Calculated properties

compound, symmetry, theory, result
Hf4ON, I41md, r2SCAN meta-GGA, volume-normalised absorption cross-section of a small spherical particle in water over 400–700 nm 16 μm²/μm³; volume-normalised absorption cross-section of a small spherical particle in water over 700–1350 nm 8.0 μm²/μm³
Rb2Li2TeSe, #99, r2SCAN+rVV10, average volume per atom 29 A^3/atom